Simulation summary

## Al5P3As2 (C2)
GFN1-xTB (tight binding) results
Voigt–Reuss–Hill shear modulus: 34.72 GPa
VRH Young's modulus: 89.24 GPa
polycrystalline Poisson's ratio ν (Hill average): 0.285
empirically estimated Vickers hardness: 5.243 GPa
longitudinal wave speed cL in a polycrystal: 6.282 km s⁻¹
S-wave velocity of the polycrystalline material: 3.445 km s⁻¹

## γ-TaNO, +1.5% [100]/[010] shear strain
DFT (PBEsol) results
E_strain: 0.546 meV/atom
stress in shear: 0.868 GPa